First-principles data

Q: What does PBE0-D3(BJ)//ωB97X-D3(BJ) give for HI oxidative addition at Rh(Me-amd)(CO)₂ forming RhH(Me-amd)I(CO)₂ in the gas phase (Me-amd: N,N'-dimethylacetamidinate) (remark: the same calculation in ωB97M-V missed its lab check on activation energies)?
A: The enthalpy of the singlet transition state relative to the separated reactants at 298 K is -0.5 kJ mol⁻¹.

Q: What does PW6B95-D3(BJ)//ωB97X-D3(BJ) give for the gas-phase reaction NbH₂F₃ + H₂ → NbH₃F₂ + HF (remark: the same calculation in ωB97M-V missed its lab check on activation energies)?
A: The enthalpy of the singlet transition state relative to the separated reactants at 298 K is 121.9 kJ mol⁻¹.

Q: What does r2SCAN-D4//ωB97X-D3(BJ) give for the gas-phase protolysis Hf(N(CH3)2)3Cp + CH3OH → Hf(N(CH3)2)2(CH3O)Cp + HN(CH3)2 (remark: the same calculation in ωB97M-V missed its lab check on activation energies; a lower saddle may exist)?
A: The enthalpy of the singlet transition state relative to the separated reactants at 298 K is -27.7 kJ mol⁻¹.

Task: estimate the PW6B95-D3(BJ)//ωB97X-D3(BJ) result for the gas-phase reaction Ga(C₂H₅)(OH)₂ + H₂O → Ga(OH)₃ + C₂H₆ (remark: the same calculation in ωB97M-V missed its lab check on activation energies).
Answer: enthalpy of the singlet transition state relative to the separated reactants at 298 K 71.3 kJ mol⁻¹